A Ga dopant on a Sn site in rutile SnO2 in P4_2/mnm (total magnetic moment 2 μB for q = +1 and 1 μB for q = 0, metastable configuration at q = 0) was studied in DD-r2SCAN, where its mass-weighted lattice relaxation ΔQ between the +1 and 0 charge states equals 3.44 amu^½ Å and its largest atomic displacement between the +1 and 0 charge states equals 0.19 Å. Within hybrid DFT (HSE06), Al on Zr's site next to Ta on Hf's site in HfZrO4 in Pc (polar orthorhombic phase, Hf and Zr in alternate (001) planes, charge -1, spin 1/2, about C1 symmetry, nucleus: Al with 5 O at 1.82 to 2.06 Å, part of the defect, 3.86 Å from the atom with the most spin) (remark: the isotropic part lacks core polarization) is found to have an isotropic ²⁷Al HFCC of 0.04 MHz and an axial part b of the aluminum-27 hyperfine interaction (A∥ = A_iso + 2b) of 0.32 MHz. Within HSE06 on r2SCAN geometries, a Zn atom (bonded to 4 O at 1.93 to 2.03 Å) in indium zinc oxide (amorphous, 1 In per 3 Zn) (pristine, quenched model 6) (remark: such values missed their lab check; a learned potential made the glass) is found to have a QCC C_Q for Zn-67 of 25.3 MHz. Within harmonic transition-state theory on optB88-vdW//rev-vdW-DF2, the reaction CH3OH* → CH3O* + H* on Mo(110) precovered with 6.2 I per nm² (1.12 nm² cell) (remark: the same calculation in rev-vdW-DF2 missed its lab check on clean surfaces' barriers) is found to have a log10 k_fwd (s⁻¹) at 200 °C of 10.5, a log10 k_fwd (s⁻¹) at 300 °C of 11.0, a log10 k_fwd (s⁻¹) at 400 °C of 11.4 and a 300 °C reverse rate constant per site at unit coverages, log10(k/s⁻¹) of -1.0. the elementary step RuCl2(CO)3* + AlH2* → RuCl(CO)3* + AlH2Cl* on Al/Ru-terminated RuAl(110) was studied in optB88-vdW//rev-vdW-DF2 (remark: the same calculation in rev-vdW-DF2 missed its lab check), where its activation energy relative to the separately adsorbed reactants equals 0.76 eV. Migration of the Si vacancy in RhSi in Pnma (self-diffusion, lattice parameters ordered b < a < c) was studied in optB86b-vdW on r2SCAN geometries (remark: not checked against measurements; a lower path may be missing; activation energies built on it missed their lab check), where its energy barrier for migration parallel to [010] equals 1.16 eV and its upper limit on the migration energy for diffusion in all three dimensions equals 1.67 eV. Within hybrid DFT (HSE06), H interstitial in an amorphous In-Sn mixed oxide (In:Sn = 5:1 by moles of metal) (sample average) (remark: a learned potential made the glass; the activation energy is too high, to judge by measurements on In-Ga-Zn oxides) is found to have a macroscopic migration barrier, highest saddle on the easiest long-range path minus deepest-site energy, q = +1 of 1.41 eV. An O atom (neighbours Zn at 2.04 Å (which has 4 O), In at 2.15 Å (6 O), In at 2.17 Å (5 O), In at 2.42 Å (6 O); 3.99 Å from the defect) at an O vacancy holding one H (charge +1; as H on metal; the missing O was bonded to 3 In; nearest metals In at 2.1 Å, In at 2.2 Å, In at 2.5 Å, Zn at 3.1 Å and Zn at 3.1 Å) in indium zinc oxide (amorphous, 2 In per 1 Zn) was studied in DFT (r2SCAN) (remark: not checked against measurements; a learned potential made the glass; without the cell's charged background, about 0.2 eV higher per unit of positive charge; with the core hole its sign may differ), where its O 1s BE shift (initial state only) vs. mean O BE of the defect-free film equals 0.71 eV and its O 1s binding energy shift in the initial-state approximation, relative to the same atom without the defect equals 0.51 eV. Within r2SCAN+rVV10 on rev-vdW-DF2 geometries, an ordered monolayer of the carboxylic acid C13H26O2 (R-COOH → RCOO* + ½ H2, R = dodecyl) on clean titanium (0001) surface (packing density 5.39 molecules/nm², 2 per supercell) (remark: not checked against measurements; r2SCAN+rVV10's magnetism here may be an artefact) is found to have a substrate workfunction (WF) before SAM deposition of 4.62 eV. One triplet O2 molecule in amorphous-phase Ga2O3 was studied in transition-state theory on r2SCAN on r2SCAN+rVV10 geometries (remark: not checked against measurements; a learned potential made the glass; the search can miss sites where the gas takes an electron or reacts; uncertain by an order of magnitude or more; a real film may be far more permeable; in some cells the gas only turns or shifts at the saddle, or the gas is partly an ion, which semilocal DFT favours, or some of the gas's spin passes to the glass, or the barrier is only a lower bound for its path, or a lower path may be missing), where its log10 P (P in mol m⁻¹ s⁻¹ Pa⁻¹, dilute gas, 25 °C, median of 5 cells) equals -74.4, its log10 P (P in mol m⁻¹ s⁻¹ Pa⁻¹, dilute gas, 200 °C, median of 5 cells) equals -52.8 and its log10 P (P in mol m⁻¹ s⁻¹ Pa⁻¹, dilute gas, 400 °C, median of 5 cells) equals -41.8. Fe_3 on single-layer WS2 was studied in r2SCAN+rVV10 (remark: this method missed its lab check; reactions weren't searched for, so a lower one may exist), where its energy of the surface-bond-breaking configuration relative to the lowest-energy intact configuration equals -2.90 eV. The band of the Si-O stretch of OH bonded to Si (the lower in wavenumber of 2 such; one mode per cell) at the reacting site after the step O-Ru(EtCp)* + N2H4 → O-Ru(NHNH2)* + EtCpH (earlier: Ru(EtCp)(dmpd) binds at O-H and loses dmpd as Hdmpd; dmpd = 2,4-dimethylpentadienyl) on α-cristobalite SiO2(101) with 4.9 single silanols per nm² (1.6 nm² cell) was studied in rev-vdW-DF2 (remark: not checked against measurements; the product may have lower forms), where its IR intensity per cell with the field normal to the surface equals 34 km/mol. the ZrBr3* → ZrBr2* + Br* step on Al-terminated D0₂₃-ZrAl3(110) was studied in RPBE//rev-vdW-DF2 (remark: this method puts whole depositions too far uphill), where its energy change of the surface reaction, each species adsorbed on its own equals -0.43 eV. the exit-channel complex of the gas-phase TiBr4 + In(CH3)3 → Ti(CH3)Br3 + In(CH3)2Br ligand exchange (singlet state) was studied in PBE0-D3(BJ)//ωB97X-D3(BJ) (remark: not checked against measurements), where its relative enthalpy at 298 K (vs. separated reactants) equals -73.4 kJ/mol. a single H atom on free-standing nanoporous graphene (one hexagon of six C atoms removed, 6 pore-edge atoms substituted by O) was studied in HSE06-D3(BJ) on r2SCAN+rVV10 geometries (remark: barely checked against measurements), where its BE at the most stable site (vs. gas-phase atom, positive if bound) equals 1.49 eV, its deepest-site energy referenced to half the gas-phase H2 energy, negative if favorable equals 0.77 eV and its relative stability vs an adatom on the pristine sheet at the deepest site (negative = more stable) equals -0.72 eV. the reaction cyclo[CH2CHCHCHCHCHCHCH]* → cyclo[CHCHCHCHCHCHCHCH]* + H* on Al/Cu-terminated η2-CuAl(001) (axes b < c < a) was studied in r2SCAN+rVV10//rev-vdW-DF2 (remark: the same calculation in rev-vdW-DF2 missed its lab check), where its activation energy from the adsorbed reactant equals 0.94 eV. gaseous In(NMe2) (name: (dimethylamido)indium) was studied in binary-encounter-Bethe (BEB) theory on G0W0 levels//ωB97X-D3(BJ) (remark: not checked against measurements), where its electron energy at the ionization cross section maximum equals 72 eV. An O atom (neighbours Ga at 1.82 Å (which has 4 O), Zn at 2.00 Å (5 O), Zn at 2.01 Å (4 O), Zn at 2.41 Å (5 O)) in In-Ga-Zn oxide (amorphous, 1:3:6 metal atomic ratio) (quenched, defect-free, sample ID 8, 1 eV broadening applied, energy calibrant: measured ZnO peak) was studied in r2SCAN with a full core hole (remark: such values missed their lab check; a learned potential made the glass), where its O K-edge onset energy (σ = 0.25 Mb) equals 532.18 eV, its centre of gravity of the oxygen K-edge X-ray absorption spectrum over 528–548 eV equals 538.72 eV, its X-ray absorption peak energy E_p (O K edge, 1st of 4 peaks) equals 534.3 eV, its hν at the 2nd of 4 O K-edge absorption maxima equals 537.5 eV, its energy of the 3rd of 4 peaks in the O K-edge XAS spectrum equals 543.2 eV and its photon energy of the 4th of 4 absorption maxima at the oxygen K edge equals 546.0 eV. Within RPBE ΔSCF on r2SCAN+rVV10 geometries, an F atom (bonded to Ta; F-Ta 1.88 Å; one of 4 alike) of intact adsorbed TaF5 on bare Cu(111) (coverage 1.14 per nm²) (remark: not checked against measurements) is found to have a ΔE_B(F 1s) + Φ(adsorbate-free surface), relative to the average over 5 F bonded to Ta in gaseous TaF5 of -3.50 eV. Within HSE06 ΔSCF on r2SCAN+rVV10 geometries, an O atom (in C2H3O2; bonded to C; accepting an H bond from O) of reacted acetic acid (split into C2H3O2 (on Ta) and H (on O)) on amorphous Ta2O5 with 4.7 OH per nm² (coverage 0.79 per nm²) (remark: not checked against measurements; one small patch, and a learned potential made the glass; the surface is metastable, as it has a lower form; other products may be lower) is found to have an O 1s XPS chemical shift referenced to the O atom bonded to C in the free AcOH molecule of -1.92 eV. Within optB88-vdW//rev-vdW-DF2, the reaction BH3* + Br* → BH2* + HBr* on W(110) (remark: the same calculation in rev-vdW-DF2 missed its lab check; a lower path, on which other bonds change too, may exist) is found to have an activation energy relative to the separately adsorbed reactants of 2.67 eV. An O atom (bonded to 3 In at 2.06 to 2.14 Å) in In-Ga-Zn oxide (amorphous, 3:2:1 metal atomic ratio) (pristine, quenched model 5) was studied in DFT (r2SCAN) (remark: such values missed their lab check; a learned potential made the glass; the sign means little, as η is near 1), where its nuclear quadrupole coupling constant C_Q of ¹⁷O equals -3.66 MHz and its EFG asymmetry parameter η equals 0.98. Within HSE06 ΔSCF on r2SCAN+rVV10 geometries, a surface O atom (bonded to Si, and to Hf of the adsorbate; 0.2 Å above the adsorbate-free surface's top heavy atom) beside reacted HfCp(NMe2)3 (turned into C11H24HfN3 (with H from the slab, on O)) on OH- and NH-covered beta-phase Si3N4(0001) (6.0 and 6.0 per nm², respectively) (adsorbed at an areal density of 0.67/nm²) (remark: its lab check passed, but had no case like this; the surface is metastable, as it has a lower form; other products may be lower) is found to have an O 1s BE (vs. E_vac of the adsorbate-free surface, one-point calibration to experiment) of 535.47 eV. the gas-phase ligand exchange TaH2(CH3O)3 + AlH3 → TaH3(CH3O)2 + AlH2(CH3O) was studied in ωB97M-V//ωB97X-D3(BJ) (remark: not checked against measurements), where its heat of reaction ΔH at 298 K equals 1.8 kJ/mol, its ΔG_r at 1 bar and 100 °C equals -8.9 kJ/mol, its ΔG_r at 1 bar and 200 °C equals -11.9 kJ/mol, its ΔG_r at 1 bar and 300 °C equals -14.8 kJ/mol and its ΔG_r at 1 bar and 400 °C equals -17.8 kJ/mol. The removal of one surface atom as GeH2(g) on (2×1) Ge(100) with H on every dimer atom, one each, plus 0.8 adsorbed HF per nm² (1.28 nm² surface cell) was studied in RPBE//r2SCAN+rVV10 (remark: not checked against measurements; a rebuilt layer, which a real surface needn't reach; an upper bound), where its energy required for removal at the least strongly held site found, any ligands being taken from the surface equals 2.65 eV. Within rev-vdW-DF2, the band of the Hf-N stretch of NH bonded to Ga and Hf (mixed with the Ga-N stretch of NH bonded to Ga and Hf; one mode per cell) at the reacting site after the step N-H* + HfCl4 → N-HfCl3* + HCl on GaN(10-10) with 1 ML NH2 atop surface Ga and 1 ML H atop surface N (one per site) (cell area 1.0 nm²) (remark: not checked against measurements; the product may have lower forms) is found to have an IR intensity per cell with the field normal to the surface of 50 km/mol. An O atom (neighbours Ga at 1.96 Å (which has 5 O), Zn at 2.08 Å (5 O), In at 2.15 Å (6 O), In at 2.18 Å (5 O)) in In-Ga-Zn oxide (amorphous, 1:1:2 metal atomic ratio) (quenched, defect-free, sample ID 7, 1 eV broadening applied, energy calibrant: measured ZnO peak) was studied in r2SCAN with a full core hole (remark: such values missed their lab check; a learned potential made the glass), where its O K-edge onset energy (σ = 0.25 Mb) equals 531.73 eV, its centre of gravity of the oxygen K-edge X-ray absorption spectrum over 528–548 eV equals 538.87 eV, its X-ray absorption peak energy E_p (O K edge, 1st of 2 peaks) equals 533.8 eV and its hν at the 2nd of 2 O K-edge absorption maxima equals 538.8 eV. A Re dopant on a Ti site in rutile (TiO2) (total magnetic moment 2 μB for q = +1 and 3 μB for q = 0, metastable configuration at q = +1) was studied in DD-r2SCAN (remark: depends on the cell's size; such values missed their lab check), where its Franck–Condon energy E_FC in final charge state +1, from the ground-state geometry of initial charge state 0 equals 0.81 eV, its S (q = +1, from the q = 0 geometry) equals 17, its effective vibrational quantum ħΩ at charge +1 along the generalized coordinate Q between charge states +1 and 0 equals 38 meV, its Franck–Condon energy E_FC in final charge state 0, from the ground-state geometry of initial charge state +1 equals 0.78 eV, its S (q = 0, from the q = +1 geometry) equals 17 and its effective vibrational quantum ħΩ at charge 0 along the generalized coordinate Q between charge states +1 and 0 equals 37 meV. A Si atom (bonded to 3 O at 1.60 to 1.63 Å and 1 N at 1.74 Å; bonded to the added N; 3.3 Å into the amorphous SiO2 from the interface) at an O vacancy with added N (charge +1; 1.6 Å into the amorphous SiO2 from the interface) in a stack of atomistic model 2 of the all-amorphous SiO2-on-InGaZnO4 stack was studied in r2SCAN ΔSCF on HSE06 geometries (remark: atoms' shifts narrowly missed their lab check; one small model of the interface; the frozen core made Si's shifts 12% too large in test molecules), where its Si 2p binding energy shift with respect to the same atom without the defect equals 1.04 eV. An ordered monolayer of the alkyne C6H10 (C-H* + R-C≡CH → C-CH=CHR*, R = butyl) on diamond(111), with one H on each top C atom (5.21 molecules per nm², 2 per cell) was studied in BEEF-vdW on rev-vdW-DF2 geometries (remark: this kind of calculation missed its lab check; such changes were mostly too negative), where its WF shift vs. uncoated substrate (flat-band vacuum-level step) equals -0.42 eV. Mo(N(CH3)2)4 adsorbed on the Si-terminated Mo5Si3(110) surface was studied in rev-vdW-DF2 (remark: some starts fell apart, so it may be short-lived), where its minimum bond length from adsorbed-species molybdenum to surface silicon equals 2.33 Å, its minimum bond length from adsorbed-species nitrogen to surface silicon equals 1.90 Å, its longest Mo–N bond in the adsorbed species equals 2.35 Å and its longest C–N bond in the adsorbed species equals 1.48 Å. W at the Σ9 (221)[1-10] symmetric tilt grain boundary in fcc Ir (substituting for Ir 2.4 Å from the boundary plane, one solute atom per 0.89 nm²) was studied in DFT (r2SCAN) (remark: this method missed its lab check), where its E_seg relative to a substitutional site in bulk Ir (negative if bound) equals 0.34 eV.